An interstitial Li atom in diamond-cubic germanium [Fd-3m] (charge state +1, free-carrier scattering neglected) was studied in HSE06 (partly with r2SCAN force constants) + T-matrix and Boltzmann transport (remark: the same calculation in r2SCAN missed its lab check on dopants that give free carriers), where its defect concentration n_d that lowers κ_L by 10% at 300 K equals 9.7e+19 per cm³. Within rev-vdW-DF2, the reaction Al(Me-amd)(C2H5)2* → Al(C2H5)2* + Me-amd* on Al-terminated RuAl(100) (Me-amd: N,N'-dimethylacetamidinate) (remark: this method missed its lab check) is found to have an activation energy from the adsorbed reactant of 0.65 eV and an E_TS relative to the gas-phase reactant of -1.27 eV. the reaction AlH(CH3)2Cl* + TaCl4* → Ta(CH3)Cl4* + AlH(CH3)Cl* on Al-terminated Al3Ta(110) was studied in rev-vdW-DF2 (remark: this method puts whole depositions too far uphill; the program warned about an electronic state), where its ΔE_r (each adsorbed species calculated separately) equals 0.48 eV. Cd substituting for In in Al7InN8 [Cm] (chemically ordered alloy) was studied in r2SCAN with HSE06 band edges + a polaron self-interaction correction (remark: may be too deep; the host's gap may be too narrow; this method missed its lab check), where its (-1/0) level relative to the valence band maximum equals 1.26 eV and its (-1/0) level's depth below the conduction band minimum equals 3.27 eV. An atomic O adsorbate on the (0001)-oriented surface of ruthenium [P63/mmc] (unreconstructed, with the A step (close-packed, with a square microfacet), on the vicinal (01-19) surface with terraces 10.5 Å wide on average, between A and B steps in turn, one O per 8.1 Å of step, with O at the step, in an hcp hollow, bonded to 1 Ru of the terrace and 2 Ru of the step's foot) was studied in PBEsol (remark: not checked against measurements; on a coarse k-mesh; may be a saddle), where its relative energy ΔE with respect to the preferred site at the step equals 0.29 eV. wurtzite ZnO with 16.7% Sr on the cation sublattice (fully relaxed, single Zn40Sr8O48 SQS) was studied in r2SCAN+rVV10, where its Q_Bader(Zn), mean equals 1.27 e, its Q_Bader(Sr), mean equals 1.55 e and its Q_Bader(O), mean equals -1.31 e. Within HSE06 on r2SCAN geometries, a Zn atom (bonded to 4 O; to 5 O without the defect; 3.35 Å from the defect) at interstitial H (charge -1; as a hydroxyl; nearest metals Ga at 2.2 Å, Zn at 2.4 Å, In at 2.7 Å, Ga at 2.8 Å and Zn at 2.9 Å) in InGaZnO4 (amorphous, low density, 5.53 g/cm³) (remark: such values missed their lab check; a learned potential made the glass; metals trap two of the electrons, and in HSE06 such forms are almost never as stable as charge +1; includes a lasting rearrangement of the glass) is found to have a C_Q(⁶⁷Zn) of 12.7 MHz. chd adsorbed on Mo/N-terminated β-Mo2N(001) (chd: 1,3-cyclohexadiene) was studied in detailed balance with unit sticking on RPBE//rev-vdW-DF2 (remark: the same calculation in rev-vdW-DF2 missed its lab check on binding energies), where its log10 of the rate constant for desorption in s⁻¹ at 200 °C equals 7.3, its log10 of the rate constant for desorption in s⁻¹ at 300 °C equals 9.2 and its log10 of the rate constant for desorption in s⁻¹ at 400 °C equals 10.6. Within HSE06 on r2SCAN+rVV10 geometries, a parallel bilayer of boron phosphide on MoS2 in AbA Ca stacking (sites lettered from the bottom, anions in capitals, strained to a common lattice) (remark: not checked against measurements) is found to have a K-point valence band edge referenced to the upper vacuum level of -5.439 eV, a wavefunction weight on layer 1 from the bottom at the valence band edge E_v of 4 %, a wavefunction weight on layer 2 from the bottom at the valence band edge E_v of 96 %, a CB edge position (K point) vs. top vacuum level of -4.157 eV, a CBM weight on layer 1 from the bottom of 100 % and a CBM weight on layer 2 from the bottom of 0.00 %. A C atom (in C10H10Ru; bonded to H, 2 C and Ru; one of 8 alike) of reacted RuCp2 (rearranged) on clean NiSi(010) surface (indexed in Pnma with b as the shortest axis) (adsorption density 0.89 nm⁻²) was studied in PBEsol ΔSCF on r2SCAN+rVV10 geometries (remark: its lab check passed, but had no case like this; the thin slab distorts; the surface is metastable, as it has a lower form; other products may be lower), where its carbon 1s electron binding energy below the Fermi level after calibration against a single experimental peak equals 285.43 eV. Within LDA, polar orthorhombic HfO2 (space group Pca2_1) with 6.25% of the cations replaced by Gd and 6.25% by Ta (σ = 0, Hf28Gd2Ta2O64 SQS (one configuration), lowest path found for P reversal of 32 f.u., no constraint on the path) (remark: not checked against measurements) is found to have a ferroelectric switching barrier of 54.9 meV per formula unit. Within HSE06, wurtzite ZnO with 16.7% Cd on the cation sublattice (fully relaxed, single Zn40Cd8O48 SQS) (remark: not checked against measurements) is found to have a static dielectric constant in the c-plane, strain-clamped of 8.48 and a κ_33 (static, fixed strain) of 9.49.